First-principles data

When the (B$_\text{Ga}$ + F$_\text{i}$) complex in wurtzite GaN (charge 0, spin 1/2, about Cs symmetry, nucleus: Ga with 4 N at 1.90 to 1.94 Å, 1.9 Å from the atom with the most spin, mean of 2 alike) is calculated with r²SCAN on HSE06 geometries, the ⁶⁹Ga nuclear quadrupole coupling eQV_zz/h is -21.3 MHz and the Voronoi atomic spin population ρ is -0.006 electrons.